ωB97M-V//ωB97X-D3(BJ) run on dissociative electron attachment to gas-phase RhFCl₂ yielding F⁻ and RhCl₂ (remark: not checked against measurements) finished: Eth (thermochemical, 0 K) = -0.61 eV
CCSD(T)//ωB97X-D3(BJ) run on reaction IrO₂F₂(g) + e⁻ → IrOF₂⁺(g) + O⁻(g) + e⁻ (remark: not checked against measurements; some of this molecule's thresholds have a large triples correction) finished: Eth (thermochemical, 0 K) = 12.16 eV
CCSD(T)//ωB97X-D3(BJ) run on the gas-phase dissociative electron attachment e⁻ + AlClI → AlI + Cl⁻ (remark: not checked against measurements) finished: Eth (thermochemical, 0 K) = -0.49 eV
r2SCAN-D4//ωB97X-D3(BJ) run on the gas-phase dissociative electron attachment e⁻ + Si(SiH3)Cl3 → SiCl3 + SiH3⁻ (remark: not checked against measurements) finished: Eth (thermochemical, 0 K) = 1.76 eV
PBE0-D3(BJ)//ωB97X-D3(BJ) run on the gas-phase dissociative ionization e⁻ + NbF5(NH3) → NbF5⁺ + NH3 + 2 e⁻ (remark: not checked against measurements) finished: Eth (thermochemical, 0 K) = 14.28 eV
PBE0-D3(BJ)//ωB97X-D3(BJ) run on gas-phase dissociative electron attachment e⁻ + GeCl2(SMe2) → GeCl(SMe2)⁻ (as loosely held pieces) + Cl (remark: not checked against measurements) finished: Eth (thermochemical, 0 K) = 3.29 eV
PBE0-D3(BJ)//ωB97X-D3(BJ) run on gas-phase dissociative ionization e⁻ + Si(allyl)H3 → Si(allyl)H2 + H⁺ + 2 e⁻ (remark: not checked against measurements) finished: Eth (thermochemical, 0 K) = 17.32 eV
ωB97M-V//ωB97X-D3(BJ) run on gas-phase dissociative ionization e⁻ + Hdmap → dmap⁺ (rearranged) + H + 2 e⁻, parent molecule: 1-dimethylamino-2-propanol, dmap: 1-dimethylamino-2-propoxyl radical finished: Eth (thermochemical, 0 K) = 9.20 eV
B2GP-PLYP-D3(BJ)//ωB97X-D3(BJ) run on the gas-phase dissociative ionization e⁻ + Co(CO)3(NO) → Co(CO)3 + NO⁺ + 2 e⁻ (remark: not checked against measurements; spin-contaminated) finished: Eth (thermochemical, 0 K) = 11.19 eV
CCSD(T)//ωB97X-D3(BJ) run on gas-phase ion-pair formation e⁻ + SnMe2(NH2)2 → SnMe2(NH2)⁺ + NH2⁻ + e⁻ (remark: not checked against measurements) finished: Eth (thermochemical, 0 K) = 8.76 eV
ωB97M-V//ωB97X-D3(BJ) run on the gas-phase dissociative electron attachment e⁻ + BCl2(NH3) → BCl(NH3) + Cl⁻ (remark: not checked against measurements) finished: Eth (thermochemical, 0 K) = 0.65 eV
B2GP-PLYP-D3(BJ)//ωB97X-D3(BJ) run on gas-phase dissociative electron attachment e⁻ + WCpH2 → WH2 + Cp⁻ (remark: not checked against measurements; a ground state's spin is unsure) finished: Eth (thermochemical, 0 K) = 2.64 eV
B2GP-PLYP-D3(BJ)//ωB97X-D3(BJ) run on reaction Ru(CO)(N₂)(g) + e⁻ → Ru(CO)⁺(g) + N₂(g) + 2e⁻ (remark: not checked against measurements) finished: Eth (thermochemical, 0 K) = 8.60 eV
PBE0-D3(BJ)//ωB97X-D3(BJ) run on the gas-phase dissociative electron attachment e⁻ + Hf(NMe2)2(OH)2 → Hf(NMe2)2(OH) + OH⁻ (remark: not checked against measurements) finished: Eth (thermochemical, 0 K) = 3.95 eV
CCSD(T)//ωB97X-D3(BJ) run on gas-phase ion-pair formation e⁻ + AlMe(nPr) → AlMe⁺ + nPr⁻ + e⁻ (remark: not checked against measurements) finished: Eth (thermochemical, 0 K) = 9.49 eV
ωB97M-V//ωB97X-D3(BJ) run on the gas-phase dissociative ionization e⁻ + AlF3(CO) → AlF2(CO)⁺ + F + 2 e⁻ (remark: not checked against measurements) finished: Eth (thermochemical, 0 K) = 14.22 eV
CCSD(T)//ωB97X-D3(BJ) run on the gas-phase dissociative ionization e⁻ + SiOF → SiO + F⁺ + 2 e⁻ (remark: not checked against measurements) finished: Eth (thermochemical, 0 K) = 20.87 eV
r2SCAN-D4//ωB97X-D3(BJ) run on the gas-phase ion-pair formation e⁻ + ZnCl(StBu) → Zn(StBu)⁺ + Cl⁻ + e⁻ (remark: not checked against measurements) finished: Eth (thermochemical, 0 K) = 8.50 eV
PBE0-D3(BJ)//ωB97X-D3(BJ) run on the gas-phase dissociative ionization e⁻ + SiH2(AsH3) → SiH(AsH3)⁺ + H + 2 e⁻ (remark: not checked against measurements) finished: Eth (thermochemical, 0 K) = 10.06 eV
ωB97M-V//ωB97X-D3(BJ) run on gas-phase dissociative ionization e⁻ + OsMe4 → OsMe3⁺ + CH3 + 2 e⁻ (remark: not checked against measurements) finished: Eth (thermochemical, 0 K) = 10.06 eV
ωB97M-V//ωB97X-D3(BJ) run on F-loss channel forming IrHF₂⁻ in DEA to gaseous IrHF₃ (remark: not checked against measurements) finished: Eth (thermochemical, 0 K) = 0.39 eV
B2GP-PLYP-D3(BJ)//ωB97X-D3(BJ) run on the gas-phase dissociative ionization e⁻ + Ru(CO)(N2) → Ru(N2)⁺ + CO + 2 e⁻ (remark: not checked against measurements) finished: Eth (thermochemical, 0 K) = 9.48 eV
ωB97M-V//ωB97X-D3(BJ) run on gas-phase dissociative ionization e⁻ + GaMe(nPr) → GaMe⁺ + nPr + 2 e⁻ (remark: not checked against measurements) finished: Eth (thermochemical, 0 K) = 8.99 eV
ωB97M-V//ωB97X-D3(BJ) run on the gas-phase dissociative electron attachment e⁻ + ZrClBr2 → ZrClBr⁻ + Br (remark: not checked against measurements; a ground state's spin is unsure) finished: Eth (thermochemical, 0 K) = 2.90 eV